DFT results

| Formula | System | Functional | Remark | Result |
|---|---|---|---|---|
| wurtzite AlN with 8.33% Sr and 8.33% Si on the cation sublattice | stress-free, Al₄₀Sr₄Si₄N₄₈ SQS supercell, one configuration, monodomain | r2SCAN+rVV10 | not checked against measurements | piezoelectric stress coefficient e33 1.26 C m⁻²; piezoelectric stress coefficient e31 -0.44 C m⁻²; piezoelectric stress coefficient e15 -0.41 C m⁻²; substrate-clamped piezoelectric coefficient (e31,f) -0.84 C m⁻² |
| polar o-phase HfO₂ with Zr on 25% of cation sites, the dopants occupying neighbouring cation planes one after another, perpendicular to the Pca2_1 c axis | zero stress, Hf₂₄Zr₈O₆₄ supercell, single domain, axis 1 ∥ long axis, axis 3 ∥ P (fluorite reference) | DFT (PBEsol) | not checked against measurements | piezoelectric stress coefficient e33 -1.38 C m⁻²; piezoelectric stress coefficient e31 -1.53 C m⁻²; piezoelectric stress coefficient e32 -1.48 C m⁻²; piezoelectric stress coefficient e15 -0.23 C m⁻²; piezoelectric stress coefficient e24 0.71 C m⁻² |
| Al-doped polar orthorhombic HfO₂ (Pca2₁) with Al on 12.5% of cation sites, compensating vacancies on 3.12% of O sites, and the dopants filling adjacent cation planes normal to b in turn | zero stress, Hf₂₈Al₄O₆₂ supercell, single domain, axis 1 ∥ long axis, axis 3 ∥ P (fluorite reference) | r2SCAN+rVV10 | not checked against measurements | piezoelectric stress coefficient e33 -1.45 C m⁻²; piezoelectric stress coefficient e31 -1.37 C m⁻²; piezoelectric stress coefficient e32 -1.25 C m⁻²; piezoelectric stress coefficient e15 -0.33 C m⁻²; piezoelectric stress coefficient e24 0.46 C m⁻² |
| charge-compensated Al/Gd co-doped polar orthorhombic HfO₂ (Pca2_1) with Al on 3.12% and Gd on 3.12% of cation sites and vacancies on 1.56% of O sites | σ = 0, Hf₃₀AlGdO₆₃ SQS (one configuration), monodomain, direction 1 = longest axis, direction 3 = +P defined from the fluorite structure | r2SCAN+rVV10 | not checked against measurements | piezoelectric stress coefficient e33 -1.45 C m⁻²; piezoelectric stress coefficient e31 -1.70 C m⁻²; piezoelectric stress coefficient e32 -1.41 C m⁻²; piezoelectric stress coefficient e15 -0.22 C m⁻²; piezoelectric stress coefficient e24 0.68 C m⁻² |
| w-Al₀.₇₅Sc₀.₂₅N:(Mg,O) with Mg substituting 2.08% of cations and O substituting 2.08% of anions | stress-free, Al₃₅Sc₁₂MgN₄₇O SQS supercell, one configuration, monodomain | DFT (PBEsol) | not checked against measurements | piezoelectric stress coefficient e33 2.42 C m⁻²; piezoelectric stress coefficient e31 -0.76 C m⁻²; piezoelectric stress coefficient e15 -0.29 C m⁻²; substrate-clamped piezoelectric coefficient (e31,f) -2.18 C m⁻² |
| polar Pca2₁ ZrO₂ containing In on 6.25% of cation sites together with compensating O-site vacancies on 1.56% of O sites | (001) thin film under 0% epitaxial strain, equal biaxial, one Zr₃₀In₂O₆₃ SQS supercell, single-domain, Cartesian 1 along the longest lattice vector of the polar cell, 3 along +P with fluorite as the zero of polarization | DFT-LDA | not checked against measurements | piezoelectric stress coefficient e33 -1.49 C m⁻²; piezoelectric stress coefficient e31 -0.98 C m⁻²; piezoelectric stress coefficient e32 -1.46 C m⁻²; piezoelectric stress coefficient e15 -0.07 C m⁻²; piezoelectric stress coefficient e24 0.75 C m⁻² |
| wurtzite AlN with 16.7% Zn and 16.7% Ti on the cation sublattice | (0001) film, biaxial strain ε = +2%, one Al₃₂Zn₈Ti₈N₄₈ quasirandom cell, no domain walls | DFT (PBEsol) | not checked against measurements | piezoelectric stress coefficient e33 2.38 C m⁻²; piezoelectric stress coefficient e31 -0.45 C m⁻²; piezoelectric stress coefficient e15 -0.15 C m⁻²; substrate-clamped piezoelectric coefficient (e31,f) -1.74 C m⁻² |
| wurtzite-structure Zn₀.₆₇Mg₀.₃₃O with 2.08% cation-site occupancy by hafnium and 2.08% charge-compensating metal-site vacancies | stress-free, Zn₃₀Mg₁₆HfO₄₈ SQS supercell, one configuration, monodomain | r2SCAN+rVV10 | not checked against measurements | piezoelectric stress coefficient e33 1.93 C m⁻²; piezoelectric stress coefficient e31 -0.60 C m⁻²; piezoelectric stress coefficient e15 -0.41 C m⁻²; substrate-clamped piezoelectric coefficient (e31,f) -2.12 C m⁻² |
| polar orthorhombic (Pca21) Hf0.5Zr0.5O2 | (001) film at +3% biaxial strain, one quasi-random Hf16Zr16O64 cell, single domain, axis 1 the long one and 3 along the polarization as counted from fluorite | DFT-LDA | not checked against measurements | piezoelectric stress coefficient e33 -2.49 C m⁻²; piezoelectric stress coefficient e31 -3.00 C m⁻²; piezoelectric stress coefficient e32 -2.03 C m⁻²; piezoelectric stress coefficient e15 -0.62 C m⁻²; piezoelectric stress coefficient e24 0.48 C m⁻² |
| wurtzite GaN with 8.33% Gd on the cation sublattice | (0001) film, biaxial strain ε = 0%, one Ga₄₄Gd₄N₄₈ quasirandom cell, no domain walls | r2SCAN+rVV10 | not checked against measurements | piezoelectric stress coefficient e33 1.04 C m⁻²; piezoelectric stress coefficient e31 -0.50 C m⁻²; piezoelectric stress coefficient e15 -0.32 C m⁻²; substrate-clamped piezoelectric coefficient (e31,f) -0.83 C m⁻² |
| w-Al₀.₇₅Sc₀.₂₅N:(Hf,C) with Hf substituting 8.33% of cations and C substituting 8.33% of anions | stress-free, Al₃₂Sc₁₂Hf₄C₄N₄₄ SQS supercell, one configuration, monodomain | DFT (PBEsol) | not checked against measurements | piezoelectric stress coefficient e33 2.79 C m⁻²; piezoelectric stress coefficient e31 -0.80 C m⁻²; piezoelectric stress coefficient e15 -0.23 C m⁻²; substrate-clamped piezoelectric coefficient (e31,f) -2.59 C m⁻² |
| polar Pca2₁ ZrO₂ containing Tb on 6.25% of cation sites together with compensating O-site vacancies on 1.56% of O sites | σ = 0, Zr₃₀Tb₂O₆₃ SQS (one configuration), monodomain, direction 1 = longest axis, direction 3 = +P defined from the fluorite structure | r2SCAN meta-GGA | not checked against measurements | piezoelectric stress coefficient e33 -1.03 C m⁻²; piezoelectric stress coefficient e31 -1.12 C m⁻²; piezoelectric stress coefficient e32 -1.62 C m⁻²; piezoelectric stress coefficient e15 -0.10 C m⁻²; piezoelectric stress coefficient e24 0.82 C m⁻² |
| polar orthorhombic (Pca21) ZrO2 with Sm on 12.5% of the cation sites and compensating vacancies on 3.12% of the O sites | stress-free, one quasi-random Zr28Sm4O62 cell, single domain, axis 1 the long one and 3 along the polarization as counted from fluorite | r2SCAN+rVV10 | not checked against measurements; a more distorted form of the stress-free polar phase is lower | piezoelectric stress coefficient e33 -1.02 C m⁻²; piezoelectric stress coefficient e31 0.07 C m⁻²; piezoelectric stress coefficient e32 -1.06 C m⁻²; piezoelectric stress coefficient e15 0.04 C m⁻²; piezoelectric stress coefficient e24 0.86 C m⁻² |
| wurtzite AlN with La on 16.7% of the cation sites, with the dopants confined to every second basal plane | stress-free, Al40La8N48 cell, single domain | HSE06 hybrid DFT | not checked against measurements | piezoelectric stress coefficient e33 1.13 C m⁻²; piezoelectric stress coefficient e31 -0.47 C m⁻²; piezoelectric stress coefficient e15 -0.54 C m⁻²; substrate-clamped piezoelectric coefficient (e31,f) -0.84 C m⁻² |
| polar orthorhombic (Pca21) Hf0.5Zr0.5O2 with Y on 12.5% of the cation sites and compensating vacancies on 3.12% of the O sites | (001) film at +2% biaxial strain, one quasi-random Hf14Zr14Y4O62 cell, single domain, axis 1 the long one and 3 along the polarization as counted from fluorite | DFT-LDA | not checked against measurements | piezoelectric stress coefficient e33 -1.44 C m⁻²; piezoelectric stress coefficient e31 -0.71 C m⁻²; piezoelectric stress coefficient e32 -1.10 C m⁻²; piezoelectric stress coefficient e15 -0.01 C m⁻²; piezoelectric stress coefficient e24 0.59 C m⁻² |
| polar orthorhombic (Pca21) ZrO2 with Ba on 3.12% of the cation sites and compensating vacancies on 1.56% of the O sites | (111) film at 0% biaxial strain, one quasi-random Zr31BaO63 cell, single domain, axis 1 the long one and 3 along the polarization as counted from fluorite | DFT-LDA | not checked against measurements | piezoelectric stress coefficient e33 -1.86 C m⁻²; piezoelectric stress coefficient e31 -1.17 C m⁻²; piezoelectric stress coefficient e32 -1.92 C m⁻²; piezoelectric stress coefficient e15 -0.17 C m⁻²; piezoelectric stress coefficient e24 0.69 C m⁻² |